Computed values

Crystal, Symmetry, Case, lab value, Method, Result
NiAs-type BaO, P63/mmc, "biaxial ε∥ = -3%, (10-10) plane", "unstrained BaO (phase not stated): electron mass 0.86 m_e (500 to 700 K, polaron, Hall mobility)", r2SCAN+D4, electron effective mass 0.57 electron masses
Zr4Mo4SiGe3, Pm, -, -, r2SCAN, lattice constant a 7.025 Å; lattice constant b 3.557 Å; lattice constant c 8.313 Å; density 7.952 g/cm³; mean distance to the nearest neighbour 2.631 Å; β of the conventional cell 90.26 °
Mn2CoInN, P4/mmm, +2% biaxial strain in the (001) plane, -, LDA, computed band gap 0.00 eV
tetragonal YC2, I4/mmm, +1.8% shear strain between [100] and [001], -, PET-MAD-S 1.6 (machine-learned potential), energy relative to the unstrained cell 0.119 meV/atom; shear stress 0.199 GPa